HSE12s gives the (100) indium monophosphide surface (P4$_2$/mnm, No. 136) (10.8 Å slab) a theoretical minimum vertical band gap of 1.866 eV. In the lab, bulk InP (sphalerite, F-43m) shows a band gap of 1.35 eV (at Γ). r²SCAN gives the (001) Li$_4$SeO$_5$ surface (C2/c, No. 15) (11.6 Å slab) a theoretical minimum vertical band gap of 3.573 eV. r²SCAN predicts that the (001) Rb$_2$MoO$_2$S$_2$ surface (C2/c, No. 15) (12.7 Å slab) has a theoretical minimum vertical band gap of 2.679 eV. GGA-PBEsol gives a (11-20) slab of RbScGeCl6 (P312, no. 149) (6.7 Å thick film) a theoretical minimum vertical band gap of 3.342 eV. r²SCAN gives the (11$\bar{2}$0) MgCdS$_2$ surface (R3m, No. 160) (8.1 Å slab) a theoretical minimum vertical band gap of 2.768 eV. WC predicts that the (100) surface of MgCdZn4O6 (C2/m) (19.5 Å film) has a theoretical minimum vertical band gap of 0.952 eV. LDA predicts that the (10$\bar{1}$1) RaCa$_2$As$_2$ surface (P$\bar{3}$m1, No. 164) (11.2 Å slab) has a theoretical minimum vertical band gap of 1.377 eV. GW (G₀W₀@r2SCAN) gives Sc$_2$InN$_3$ (P4/nmm, No. 129) a theoretical minimum vertical band gap of 1.331 eV. HSE gives the (11-20) surface of RbAlSbH (R3m) (4.4 Å film) a theoretical minimum vertical band gap of 2.330 eV. HISS+SOC gives the (001) rock-salt strontium polonide surface (10.1 Å slab) a theoretical minimum vertical band gap of 1.936 eV. r²SCAN predicts that the (010) Cs$_2$PdS$_2$ surface (Immm, No. 71) (7.4 Å slab) has a theoretical minimum vertical band gap of 1.583 eV. HLE16 gives the (110) hafnium monosulfide surface (I4$_1$md, No. 109) (8.3 Å slab) (remark: doubtful: the gap is so narrow that the bands may be crossed or inverted) a theoretical minimum vertical band gap of 0.101 eV. HSE gives the (11-20) surface of LiBaBi (P63/mmc) (7.5 Å film) a theoretical minimum vertical band gap of 0.444 eV. r²SCAN gives the (11$\bar{2}$0) InAlTe$_2$ surface (R3m, No. 160) (4.1 Å slab) a theoretical minimum vertical band gap of 0.981 eV. HSE06+D3(BJ) gives a 2D form of Mo$_3$S$_2$Se$_4$ (Cm, No. 8) (layer number N = 1) a theoretical minimum vertical band gap of 1.992 eV and a hole effective mass m$_h$* harmonically averaged over directions of 0.532 mₑ. HSE gives the (100) silver gallium disulfide surface (Pmn2$_1$, No. 31) (5.8 Å slab) a theoretical minimum vertical band gap of 2.907 eV. In the lab, bulk AgGaS2 (chalcopyrite, I-42d) shows a band gap of 2.55 eV. HSE predicts that the (100) surface of Mg2ZnN2 (C2/m) (13.9 Å film) has a theoretical minimum vertical band gap of 1.587 eV. HISS predicts that the (110) Ga$_2$PSb surface (I$\bar{4}$2d, No. 122) (12.3 Å slab) has a theoretical minimum vertical band gap of 2.094 eV. HISS+SOC predicts that Hg2SeTe (P-4m2) (remark: doubtful: the gap is so narrow that the bands may be crossed or inverted) has a theoretical minimum vertical band gap of 0.140 eV. HSE predicts that the (001) surface of KLiO (Cmce) (9.6 Å film) has a theoretical minimum vertical band gap of 3.188 eV. vdW-DF3-opt2 predicts that the (0001) bismuth sulphide surface (R$\bar{3}$c, No. 167) (9.3 Å slab) has a theoretical minimum vertical band gap of 1.224 eV. As measured, Bi2S3 (Pnma) has a smallest direct gap of 1.7 eV (electrodeposited film). HSE gives Pb$_5$S$_2$Se$_3$ (Immm, No. 71) a theoretical minimum vertical band gap of 0.801 eV. r²SCAN gives the (100) cesium strontium chloride surface (P4/mbm, No. 127) (15.5 Å slab) a theoretical minimum vertical band gap of 5.433 eV. r²SCAN gives Ba$_2$PI (R$\bar{3}$m, No. 166) a theoretical minimum vertical band gap of 1.564 eV. r²SCAN predicts that the (110) surface of TiTe4 (P4/mcc) (9.1 Å film) (remark: doubtful: the gap is so narrow that the bands may be crossed or inverted) has a theoretical minimum vertical band gap of 0.093 eV. HISS+SOC predicts that the (010) Cs$_2$TiF$_4$Cl$_2$ surface (C2/m, No. 12) (10.3 Å slab) has a theoretical minimum vertical band gap of 5.459 eV. HSE03 predicts that the (010) GeSi$_5$ surface (P2$_1$/m, No. 11) (5.8 Å thick hydrogen-passivated film) has a theoretical minimum vertical band gap of 1.984 eV. N12-SX gives a sheet of PtTeCl2 (P-1) (4 layers) a theoretical minimum vertical band gap of 1.946 eV. LAK predicts that SrHF (P4/nmm) has a theoretical minimum vertical band gap of 3.282 eV. LDA gives the (001) GeSiO$_4$ surface (P$\bar{4}$2$_1$m, No. 113) (11.2 Å slab) a theoretical minimum vertical band gap of 1.050 eV. mBEEF predicts that the (010) Ta$_2$SnO$_6$ surface (C2/m, No. 12) (5.8 Å slab) has a theoretical minimum vertical band gap of 3.009 eV. mTASK predicts that the (11$\bar{2}$0) LuBiO$_2$ surface (R$\bar{3}$m, No. 166) (3.4 Å slab) has a theoretical minimum vertical band gap of 0.390 eV.